Calculated properties

Formula  Symmetry  System  Theory  Volume per atom [Å³/atom]
Mg4Ru2CuAg  P4/mmm  3 + 3 superlattice  PET-OMAD-S (machine-learned potential)  15.2